{"compound": "tetragonal Ba2TlSbO6", "space_group": "I4/m", "system": "P = 8 GPa", "method": "r²SCAN", "atomic volume [Å3/atom]": 14.2}
{"compound": "Sr2Mn2OTe2F2", "space_group": "I4/mmm", "method": "EV93", "magnetization M [μB/atom]": 0.00}
{"compound": "Al3N2P", "space_group": "Imm2", "system": "-0.8% biaxial strain in the (001) plane", "method": "GGA-PBEsol", "atomic volume [Å3/atom]": 13.0}
{"compound": "orthorhombic LiZr3", "space_group": "Pmmn", "method": "GGA-PBEsol", "formation enthalpy [eV atom⁻¹]": 0.22}
{"compound": "tetragonal SrMg2As2", "space_group": "I4/mmm", "method": "DFT-LDA", "threshold energy for strong absorption (10 per micrometer) [eV]": 1.837, "R(589 nm) [%]": 44.98, "real refractive index (589 nm)": 4.685, "k at 589 nm": 1.318, "real refractive index (193 nm)": 0.975, "k at 193 nm": 2.089}
{"compound": "triclinic Cd2Zn4Se4STe", "space_group": "P1", "method": "DD-r2SCANH", "computed bandgap [eV]": 2.55}
{"compound": "orthorhombic Cu2CdSiS4", "space_group": "Pmn2_1", "system": "under uniaxial strain of -0.75% in the [010] direction", "method": "DFT-LDA", "computed bandgap [eV]": 0.96, "observed": "unstrained Cu2CdSiS4 (wurtz-stannite, Pmn21): band gap 2.45 eV (300 K, indirect)"}
{"compound": "orthorhombic BaAg2GeSi", "space_group": "Fmm2", "method": "r2SCAN+rVV10", "DOS within ~0.4 eV of EF [states/eV per atom]": 0.357}
{"compound": "trigonal Rh3PdGa2", "space_group": "P-3m1", "method": "GGA-PBEsol", "incompressibility [GPa]": 220}
{"compound": "orthorhombic Na2GaI3", "space_group": "Immm", "method": "WC", "atomic volume [Å3/atom]": 33.2}
{"compound": "rhombohedral ordered In0.5Al0.5P0.5Sb0.5", "space_group": "R3m", "method": "HSE", "computed bandgap [eV]": 0.34}
{"compound": "monoclinic CsNaPdO2", "space_group": "C2/m", "method": "MACE-MPA-0 (machine-learned potential)", "formation enthalpy [eV atom⁻¹]": -1.07}
{"compound": "BaSrHf3O8", "space_group": "Cm", "method": "r²SCAN", "lowest zone-center optical phonon frequency (negative if imaginary) [1/cm]": 85.11}
{"compound": "WOCl3", "space_group": "Cmcm", "method": "optPBE-vdW", "atomic volume [Å3/atom]": 23.2}
{"compound": "tetragonal Ca2ZnGa3Al4", "space_group": "P-4m2", "method": "r2SCAN+SOC", "computed bandgap [eV]": 0.00}
{"compound": "trigonal LaScNi2Sn2", "space_group": "P-3m1", "method": "r²SCAN", "bulk resistivity at room temperature [uOhm cm]": 29.5}